Formula & Space group & System & Theory & Result \\
\hline
NiAg8 & #139 & - & HSE06 & density of states within about 0.2 eV of the Fermi level 0.247 states/eV per atom \\
Ru2Pt3 & R-3m & Ag substituting for Pt (next to 12 Pt), 1 in 21 & r2SCAN & lattice constant a 2.729 Å; lattice constant c 34.05 Å; mean distance from the doped site to its 12 nearest neighbours 2.801 Å; change in volume per atom 0.252 % \\
SrGaP & #62 & Cl dopant on a P site (Cl_P), 1 in 8 & HSE06 & calculated gap between filled and empty levels 0.000 eV \\
WTi3O8 & Immm & (001) surface, 10.0 Å film & r2SCAN & magnetic moment 0.1 μB/atom \\